First-principles data

## InBiO₃ in Pna2₁, no. 33, +0.5% biaxial strain in the (010) plane
PET-OMat-S (machine-learned potential) results
lowest optical-branch frequency at the BZ center (negative for an imaginary mode): 60.65 cm⁻¹